{"compound": "ZrW2Mo5", "space_group": "No. 139", "system": "using the TaW2Mo5 cell parameters", "method": "r2SCAN", "density of states within about 0.2 eV of the Fermi level [states/eV per atom]": 0.500}
{"compound": "InAl2As3", "space_group": "P3m1", "method": "r2SCAN", "energy of formation [eV/atom]": -0.53}
{"compound": "Hg2Pb2AsP2Sb", "space_group": "No. 5", "method": "PBEsol", "remark": "doubtful: two programs disagree under PBEsol", "volume [Å³/atom]": 29.4}
{"compound": "WMoIrCo", "space_group": "No. 47", "method": "PBEsol+SOC", "density of states within about 0.2 eV of the Fermi level [states/eV per atom]": 0.581}